Computed values

[r²SCAN+SOC] tetragonal SrAuZnSi2(100) in I-4m2, film thickness 8.5 Å (remark: doubtful: it includes the strain energy of another functional's geometry): surface energy = 1.0 J/m2
[HSE12] tetragonal HfAuIn(110) in I4/mmm, film thickness 4.8 Å (remark: doubtful: it includes the strain energy of another functional's geometry): surface energy = 1.3 J/m2